Calculated properties

GGA-PBEsol run on OH-terminated amorphous SiO2 (4.1 OH nm⁻²), band of the rock of CH3 bonded to C (mixed with the rock of CH3 bonded to N; C-C stretch of CH3 bonded to C; the highest in wavenumber of 3 such; 3 modes per cell) at the reacting site before the step O-H* + O-Hf(NEtMe)3* → (O)2Hf(NEtMe)2* + HNEtMe (earlier: Hf(NEtMe)4 binds at O-H and loses NEtMe as HNEtMe), 1.5 nm² cell (remark: not checked against measurements; one small patch, and a learned potential made the glass) finished: out-of-plane IR intensity per cell = 6.3 km/mol